Computed values

## bare W(110) vs. a-HfO2 (6.7 OH/nm²), initial uptake of tetrakis(dimethylamido)hafnium after the inhibitor butanal (100 Pa; a layer with a one-molecule gap in each cell wherever it stays), precursor at 10 Pa
transition-state theory on optB88-vdW//r2SCAN+rVV10 (no better than guessing on published processes) results
remark: r2SCAN+rVV10 missed its lab check on sticking probabilities; first steps on ideal surfaces, not a film's selectivity; one patch of a glass that a learned potential made; the limits are for a further step that takes 1 s or no time; this approach missed its lab check on selectivity; uptake on HfO2 is rough; uptake on W(110) may be too high
lower limit of log10 of the uptake rate on W(110) over that on HfO2 (150 °C): -5.0
lower limit of log10 of the uptake rate on W(110) over that on HfO2 (250 °C): -6.1
lower limit of log10 of the uptake rate on W(110) over that on HfO2 (350 °C): -6.8
upper limit of log10 of the uptake rate on W(110) over that on HfO2 (150 °C): -2.7
upper limit of log10 of the uptake rate on W(110) over that on HfO2 (250 °C): -4.3
upper limit of log10 of the uptake rate on W(110) over that on HfO2 (350 °C): -5.3